DFT results

According to r2SCAN+rVV10, cubic La(111) on a tetragonal Mo5Si3(110) substrate has a work of separation W_sep of 3.10 J/m^2, a minimum atom–atom distance between film and substrate of 2.77 Å and a V_CPD of -1.51 eV.
According to r2SCAN+rVV10, cubic GaP(110) on a rhombohedral NdAlO3(10-14) substrate has a work of separation W_sep of 0.776 J/m^2, a minimum atom–atom distance between film and substrate of 1.96 Å and an interface dipole Δ of 0.743 eV.